Crystal & Space group & Case & Functional & Remark & Result \\
\hline
WSeTe & P-3m1 & - & PBE+D3(BJ) & - & ρ$_{calc}$ 9.825 g/cm^3; mean nearest-neighbour (NN) spacing 2.604 angstrom; unit-cell parameter a 3.388 angstrom; c-axis length 13.27 angstrom; average W-site bond length (6 nearest neighbors) 2.632 angstrom \\
HfTiCo3GeSi3 & Pm, No. 6 & sheared by +4.5% between the [010] and [001] axes & PBE & - & DOS near E$_{F}$ (about ±0.2 eV) 0.685 states/eV per atom; ΔE vs. the undeformed cell 5.651 meV per atom; τ 2.976 GPa \\
TaNbO5 & Pmc21 & +3% biaxial strain in the (010) plane, other dimensions held & r2SCAN & doubtful & electron band mass 1.10 mₑ \\
VMoN$_{2}$ & Pmm2 & - & MACE-MPA-0 (machine-learned potential) & - & incompressibility 339 GPa \\
PbI$_{2}$ & - & atomically thin sheet & HSE06@PBE & - & calculated smallest direct gap 3.544 eV \\
RuNi$_{2}$Si$_{6}$ & P$\bar{3}$m1 & - & WC & - & calculated electronic band gap 0.00 eV \\
ZrS$_{2}$ & P2$_{1}$/c & under biaxial strain of +2.4% in the (001) plane & PBEsol & - & calculated smallest direct gap 0.954 eV \\
Sn$_{4}$S$_{5}$Se$_{3}$ & Cm & -2.4% uniaxial strain parallel to [010] & PBEsol & - & unit-cell parameter a 12.91 angstrom; unit-cell edge length b 7.238 angstrom; c-axis length 7.470 angstrom; ρ$_{calc}$ 5.041 g/cm^3; mean nearest-neighbour (NN) spacing 2.596 angstrom; shortest center-to-vertex distance in the Se coordination polyhedron 2.673 angstrom \\